We ran r²SCAN on non-crystalline AlSiBON (14.8 at.% Al, 13.2 at.% Si, 12 at.% B, 47.5 at.% O and 12.6 at.% N) (remark: a learned potential made the glass) and found that its total dielectric constant (electronic + ionic) is 5.68.
When non-crystalline hafnium magnesium oxide (Mg/(Hf+Mg) = 0.47) is calculated with r²SCAN (remark: a learned potential made the glass), the total dielectric constant (electronic + ionic) is 16.4.
When non-crystalline IGTO (In:Ga:Sn = 44:37:19) is calculated with r²SCAN (remark: a learned potential made the glass), the total dielectric constant (electronic + ionic) is 14.2.
When amorphous Zr36Hf26Nb23Sr15 oxide is calculated with r²SCAN (remark: a learned potential made the glass), the total dielectric constant (electronic + ionic) is 19.5.
When non-crystalline SiAlON (29.3 at.% Si, 12 at.% Al, 22.9 at.% O and 35.8 at.% N) is calculated with r²SCAN (remark: a learned potential made the glass), the total dielectric constant (electronic + ionic) is 7.90.
When non-crystalline Se-As-Sb (27 at.% As and 13 at.% Sb, balance Se) is calculated with r²SCAN (remark: a learned potential made the glass), the total dielectric constant (electronic + ionic) is 15.2.
When amorphous La53Zr40Ta7 oxide is calculated with r²SCAN (remark: a learned potential made the glass), the total dielectric constant (electronic + ionic) is 24.2.
When non-crystalline silicon aluminum yttrium oxide (Si₀.₈₂Al₀.₁Y₀.₀₈O₁.₉₁) is calculated with r²SCAN (remark: a learned potential made the glass), the total dielectric constant (electronic + ionic) is 4.86.